compound, symmetry, system, functional, result
Bi3InTe6, Cm, "Zr-on-Bi substitution (site 3 of 3), 1/9 substitution", rVV10, lattice constant a 7.711 Å; lattice constant b 4.440 Å; lattice constant c 20.55 Å; mean distance from the doped site to its 6 nearest neighbours 2.991 Å; change in volume per atom -1.432 %
HgSbAs(11-20) surface, R3m, thickness t = 7.8 Å, TM, ionization energy 4.84 eV